* rock-salt MgO with 2 Sc on Mg sites and 2 N on O sites in a 16-formula-unit supercell, lowest arrangement found, stress-free, space group Fmmm: DD-PBE0 on r²SCAN+rVV10 geometries (remark: not checked against measurements) theoretical electronic band gap 6.47 eV